Relaxed structures from a DFT study of the reaction Ir(hfac)(CO)2* → Ir(CF3C(O)CC(CF3)O)(CO)2* + H* on Ir(111) precovered with 7.4 Si per nm²

They can include metastable forms and reference structures, such as a clean host or a free molecule. Learned potentials proposed many of the starting structures, and made any amorphous part.

A slab (Ir150Si12), relaxed in rev-vdW-DF2 with the first 100 atoms held:
162
Lattice="13.643 0 0 -6.8215 11.8152 0 0 0 30" pbc="T T F"
Ir 1.364 0.788 6
Ir 4.093 0.788 6
Ir 6.821 0.788 6
Ir 9.55 0.788 6
Ir 12.279 0.788 6
Ir 0 3.151 6
Ir 2.729 3.151 6
Ir 5.457 3.151 6
Ir 8.186 3.151 6
Ir 10.914 3.151 6
Ir -1.364 5.514 6
Ir 1.364 5.514 6
Ir 4.093 5.514 6
Ir 6.822 5.514 6
Ir 9.55 5.514 6
Ir -2.729 7.877 6
Ir 0 7.877 6
Ir 2.729 7.877 6
Ir 5.457 7.877 6
Ir 8.186 7.877 6
Ir -4.093 10.24 6
Ir -1.364 10.24 6
Ir 1.364 10.24 6
Ir 4.093 10.24 6
Ir 6.822 10.24 6
Ir 0 0 8.228
Ir 2.729 0 8.228
Ir 5.457 0 8.228
Ir 8.186 0 8.228
Ir 10.914 0 8.228
Ir -1.364 2.363 8.228
Ir 1.364 2.363 8.228
Ir 4.093 2.363 8.228
Ir 6.822 2.363 8.228
Ir 9.55 2.363 8.228
Ir -2.729 4.726 8.228
Ir 0 4.726 8.228
Ir 2.729 4.726 8.228
Ir 5.457 4.726 8.228
Ir 8.186 4.726 8.228
Ir -4.093 7.089 8.228
Ir -1.364 7.089 8.228
Ir 1.364 7.089 8.228
Ir 4.093 7.089 8.228
Ir 6.821 7.089 8.228
Ir -5.457 9.452 8.228
Ir -2.729 9.452 8.228
Ir 0 9.452 8.228
Ir 2.729 9.452 8.228
Ir 5.457 9.452 8.228
Ir 0 1.575 10.456
Ir 2.729 1.575 10.456
Ir 5.457 1.575 10.456
Ir 8.186 1.575 10.456
Ir 10.914 1.575 10.456
Ir -1.364 3.938 10.456
Ir 1.364 3.938 10.456
Ir 4.093 3.938 10.456
Ir 6.822 3.938 10.456
Ir 9.55 3.938 10.456
Ir -2.729 6.301 10.456
Ir 0 6.301 10.456
Ir 2.729 6.301 10.456
Ir 5.457 6.301 10.456
Ir 8.186 6.301 10.456
Ir -4.093 8.665 10.456
Ir -1.364 8.665 10.456
Ir 1.364 8.665 10.456
Ir 4.093 8.665 10.456
Ir 6.821 8.665 10.456
Ir -5.457 11.027 10.456
Ir -2.729 11.027 10.456
Ir 0 11.027 10.456
Ir 2.729 11.027 10.456
Ir 5.457 11.027 10.456
Ir 1.364 0.788 12.684
Ir 4.093 0.788 12.684
Ir 6.821 0.788 12.684
Ir 9.55 0.788 12.684
Ir 12.279 0.788 12.684
Ir 0 3.151 12.684
Ir 2.729 3.151 12.684
Ir 5.457 3.151 12.684
Ir 8.186 3.151 12.684
Ir 10.914 3.151 12.684
Ir -1.364 5.514 12.684
Ir 1.364 5.514 12.684
Ir 4.093 5.514 12.684
Ir 6.822 5.514 12.684
Ir 9.55 5.514 12.684
Ir -2.729 7.877 12.684
Ir 0 7.877 12.684
Ir 2.729 7.877 12.684
Ir 5.457 7.877 12.684
Ir 8.186 7.877 12.684
Ir -4.093 10.24 12.684
Ir -1.364 10.24 12.684
Ir 1.364 10.24 12.684
Ir 4.093 10.24 12.684
Ir 6.822 10.24 12.684
Ir 2.737 0.003 14.892
Ir 5.451 0.001 14.905
Ir 8.183 0.002 14.902
Ir 10.919 0.001 14.892
Ir 1.365 2.352 14.865
Ir 4.087 2.362 14.909
Ir 6.824 2.359 14.884
Ir 9.555 2.365 14.888
Ir 12.272 2.356 14.913
Ir -2.722 4.727 14.903
Ir 0.001 4.726 14.912
Ir 2.725 4.721 14.915
Ir 5.467 4.724 14.887
Ir 8.181 4.727 14.903
Ir -1.365 7.092 14.885
Ir 1.375 7.082 14.923
Ir 4.099 7.098 14.871
Ir 6.822 7.086 14.908
Ir 9.545 7.09 14.887
Ir 0.006 9.448 14.886
Ir 8.187 9.448 14.908
Ir -2.728 9.451 14.886
Ir 2.72 9.451 14.905
Ir 5.46 9.455 14.889
Ir 6.812 11.809 14.908
Ir 2.687 1.572 17.119
Ir 8.188 1.603 17.128
Ir 10.879 1.555 17.121
Ir 1.355 3.935 17.135
Ir 6.803 3.919 17.13
Ir 5.402 6.289 17.139
Ir 4.114 8.643 17.135
Ir -4.069 8.659 17.125
Ir -1.365 8.683 17.13
Ir 1.325 8.657 17.135
Ir -2.748 11.012 17.129
Ir 5.422 11.006 17.115
Ir 0.033 1.598 17.187
Ir 5.475 1.605 17.171
Ir -1.357 3.942 17.191
Ir 9.542 3.916 17.172
Ir 4.115 3.984 17.155
Ir -2.752 6.324 17.151
Ir 0.031 6.295 17.215
Ir 2.743 6.3 17.151
Ir 8.205 6.32 17.171
Ir 6.786 8.676 17.17
Ir -5.428 11.047 17.192
Ir -0.018 10.996 17.172
Ir 2.748 11.047 17.186
Si 3.975 2.422 18.939
Si 2.721 9.324 18.94
Si 8.184 0.112 18.987
Si 12.167 2.28 18.99
Si 8.081 4.676 19.001
Si -2.75 4.782 19.042
Si 1.493 5.442 18.988
Si 6.698 7.051 18.991
Si -1.347 7.201 18.993
Si -5.342 9.382 18.999
Si 6.713 11.727 18.984
Si -1.46 11.782 18.988
